DFT results

hexagonal Y5Si3 (P63/mcm), Cu_Si defect, 1 in 12 / HSEsol / N(E) within ~0.4 eV of EF: 0.531 states/eV per atom
MgZn2-type Na2Ba, V_Na[0] defect (site 1 of 2), 36-atom cell / DFT (PBEsol) / N(E) within ~0.4 eV of EF: 0.854 states/eV per atom
ZrSe2 (P63/mmc), neutral Zr vacancy (site 2 of 2), 36-atom cell, Se-rich / r2SCAN+D3(BJ)-ATM (remark: doubtful: it includes the strain energy of another functional's geometry) / formation energy E_f: 0.9 eV
Hf4Pd2Ag5Au (I4mm) / r2SCAN meta-GGA / ΔEf: -0.3 eV atom⁻¹
orthorhombic Ta3V2Mo3 (Immm) / SevenNet-0 (machine-learned potential) / lowest optical-branch frequency at the BZ center (negative for an imaginary mode): 58.85 cm-1
L12 NbRu3, Au_Ru defect, 1 in 24 / optB86b-vdW (remark: doubtful: it includes the strain energy of another functional's geometry) / substitutional energy: -0.1 eV
tetragonal ScIn4N5 (I4/m), (100) slab, 14.6 Å film / HSE06 hybrid DFT / calculated energy band gap: 0.8 eV
trigonal Cu2Al3 (P-3m1), Zr_Cu defect, 1 in 18 / HSE06 hybrid DFT / N(E) within ~0.4 eV of EF: 0.254 states/eV per atom
orthorhombic La2Zn4InGa (Pmm2) / BEEF-vdW (remark: doubtful: it includes the strain energy of another functional's geometry) / energy of mixing ΔE_mix (reference states: LaZn2In and LaZn2Ga, both in space group Pmma): 11.41 meV atom⁻¹
trigonal W3VS4Se4 (P3m1), Va_W[0] defect (next to 6 Se), 36-atom cell, from the pure elements / DFT-LDA (remark: doubtful: it includes the strain energy of another functional's geometry) / formation energy E_f: 4.9 eV
trigonal K2AgVCl6 (P-3m1) / SevenNet-0 (machine-learned potential) / single-crystal elastic constant C44: 2.64 GPa / Voigt-Reuss-Hill Poisson ratio ν_VRH: 0.345
Mg5ZnO6 (R32), H substituting for O (site 1 of 3), 1 in 24 / HSE06 hybrid DFT (remark: doubtful: it includes the strain energy of another functional's geometry) / substitutional energy: 6.9 eV